Computed values

With TM, we obtain for Ti3Sn in Pm-3m, #221 (remark: doubtful: it includes the strain energy of another functional's geometry) an energy of formation of -0.37 eV/atom.
Calculations on HfTaSi in Pnma, #62 with SG4 yield a density of states within about 0.4 eV of the Fermi level of 0.546 states/eV per atom.
Calculations on BaNi2Ga in R-3m with PBEsol+DMFT yield a largest lasting moment of a d shell in the paramagnet of 0.055 μB, a largest instantaneous moment of a d shell of 0.958 μB and a mass enhancement of the quasiparticles of 1.278.
Calculations on ZnSiAsP in P-4, #81 (2 + 2 superlattice) with HLE17 (remark: doubtful) yield a mean electron mass of 0.17 m_e.
With DFT (PBEsol), we obtain for rock-salt NbC in Fm-3m a computed band gap of 0.00 eV. Experimentally, it has a band gap of 0 eV (NaCl type, a metal, no gap).
Calculations on Zr4C in Pm-3m with DFT-LDA yield a volume of 18.6 Å³/atom.
With HSE06 hybrid DFT, we obtain for HgAsP in I212121 (remark: doubtful: it includes the strain energy of another functional's geometry) an energy of formation of 0.03 eV/atom.
Calculations on BaSbO3 in C2/m, #12 with r2SCAN meta-GGA (remark: doubtful) yield a mean electron mass of 0.27 m_e.
Calculations on K2Au4AsP in I-4 (1 + 1 superlattice) with SCAN (remark: doubtful: it includes the strain energy of another functional's geometry) yield an energy of formation of -0.43 eV/atom.
Calculations on LiCoIrSi in P3m1, #156 (3 + 3 superlattice) with r2SCAN meta-GGA yield an elastic Debye temperature of 515.9 K.
Calculations on Nb4PdIn in Cmmm, #65 with DFT (PBEsol) yield a density of states within about 0.4 eV of the Fermi level of 0.738 states/eV per atom.
With DFT (PBEsol), we obtain for CoIn2 in P4/mmm a density of states within about 0.4 eV of the Fermi level of 0.667 states/eV per atom.